Calculated properties

H/Ru(0001) (1 ML, fcc hollow), C atom (in C16H40N4Ta, which has no bond to the surface; bonded to 2 H, N and C; one of 6 alike) of reacted Ta(NtBu)(NEt2)3 (turned into C16H40N4Ta (with H from the slab, with no bond to the surface)), surface coverage 0.63 nm⁻² by r2SCAN ΔSCF on r2SCAN+rVV10 geometries (remark: its lab check passed, but had no case like this; other products may be lower; the hole is probably overscreened in this small cell; a charge-transfer final state, so the main line may lie higher) → C 1s core-level binding energy relative to E_F (calibrated against one experimental peak) 287.04 eV
bare AlN(10-10) surface, C atom (in C6O5W; bonded to O and W, and to N of the surface) of reacted W(CO)6 (split into C6O5W (on Al and N) and O (on Al)), surface coverage 1.08 nm⁻² by HSE06 ΔSCF on r2SCAN+rVV10 geometries (remark: its lab check passed, but had no case like this; other products may be lower; less sure, as electrons probably drifted into a level that the hole pulls down) → binding energy E_b of the carbon 1s level with respect to the vacuum level of the surface without adsorbates (calibrated to one measured line) 292.02 eV
pristine Cu(111), C atom (in C4CoO4; bonded to O and Co; one of 2 alike) of reacted Co2(CO)8 (split into 2 × C4CoO4 (on Cu)), surface coverage 1.14 nm⁻² by r2SCAN ΔSCF on r2SCAN+rVV10 geometries (remark: its lab check passed, but had no case like this; other products may be lower) → C 1s core-level binding energy relative to E_F (calibrated against one experimental peak) 286.71 eV
amorphous Ta2O5 surface with OH at an areal density of 4.7 nm⁻², C atom (in C2H3O2; bonded to 3 H and C) of reacted acetic acid (split into C2H3O2 (on Ta) and H (on O)), surface coverage 0.79 nm⁻² by HSE06 ΔSCF on r2SCAN+rVV10 geometries (remark: its lab check passed, but had no case like this; one small patch, and a learned potential made the glass; the surface is metastable, as it has a lower form; other products may be lower) → binding energy E_b of the carbon 1s level with respect to the vacuum level of the surface without adsorbates (calibrated to one measured line) 289.58 eV